First-principles data

Formula & System & Functional & Remark & ¹⁷O quadrupole coupling constant (C_Q) [MHz] \\
\hline
am-InGaZnO$_4$ & O atom (bonded to 1 In, 1 Ga and 1 Zn; to 1 In, 1 Ga and 2 Zn without the defect; 2.19 Å from the defect) at an O vacancy (charge +2; the missing O was bonded to 1 In, 1 Ga and 1 Zn; nearest metals Zn at 2.0 Å, Ga at 2.3 Å, In at 2.5 Å, Ga at 3.1 Å and Ga at 3.3 Å) & HSE06 on r²SCAN geometries & such values missed their lab check; a learned potential made the glass & 4.28 \\